Calculated properties

Compound & Symmetry & Case & Functional & Remark & Si-29 contact hyperfine constant [MHz] & b(²⁹Si) (A∥ = a + 2b) [MHz] \\
\hline
diamond cubic Si & Fd-3m & Ge on Si's site next to N on Si's site, charge 0, spin 1/2, about C3v symmetry, nucleus: Si with 4 Si at 2.35 to 2.36 Å, 7.8 Å from the atom with the most spin, mean of 3 alike & PBEsol on HSE06 geometries & sensitive to the k-mesh; rough, as it's sensitive to the k-mesh; the isotropic part lacks core polarization & -7.82 & -0.37 \\
4H-silicon carbide & No. 186 & hydrogen interstitial defect neighboring a substitutional chlorine impurity at the carbon site, 4H polytype, charge +1, spin 1/2, on the quasi-cubic site of C, about C1 symmetry, nucleus: Si with 4 C at 1.88 to 1.89 Å, 4.88 Å from the atom with the most spin & HSE & the isotropic part lacks core polarization & -33.3 & -1.19 \\